Simulation summary

* La2RhZn6 (space group P-3m1, No. 164): r2SCAN meta-GGA reflectance (λ = 450 nm) 55 %, reflectance (λ = 550 nm) 59 %, reflectance (λ = 633 nm) 61 %, reflectance (λ = 650 nm) 62 %
* Ga3Pd (space group Cmcm, No. 63): r2SCAN meta-GGA reflectance (λ = 450 nm) 71 %, reflectance (λ = 550 nm) 65 %, reflectance (λ = 633 nm) 64 %, reflectance (λ = 650 nm) 64 %
* GaRhSc (space group Pnma, No. 62): r2SCAN meta-GGA reflectance (λ = 450 nm) 51 %, reflectance (λ = 550 nm) 51 %, reflectance (λ = 633 nm) 51 %, reflectance (λ = 650 nm) 52 %
* Ag3In4Sr2Zn (space group P-4m2, No. 115): r2SCAN meta-GGA reflectance (λ = 450 nm) 50 %, reflectance (λ = 550 nm) 72 %, reflectance (λ = 633 nm) 70 %, reflectance (λ = 650 nm) 71 %